DFT results

Crystal	System	Theory	Remark	Log10 of the uptake rate on Mo(110) over that on SiO2 (250 °C)	Log10 of the uptake rate on Mo(110) over that on SiO2 (400 °C)	Log10 of the uptake rate on Mo(110) over that on SiO2 (550 °C)
clean molybdenum (110) versus OH-terminated amorphous SiO2 (4.1 OH/nm²)	initial uptake of MoCl5 with no inhibitor, p_precursor = 10 Pa	transition-state theory on rev-vdW-DF2//r2SCAN+rVV10 (no better than guessing on published processes)	this method missed its lab check on sticking probabilities; first steps on ideal surfaces, not a film's selectivity; one patch of a glass that a learned potential made; the slab has a lower form; this approach missed its lab check on selectivity; uptake on Mo(110) may be too high; uptake on SiO2 may be too low	2.0	2.5	2.8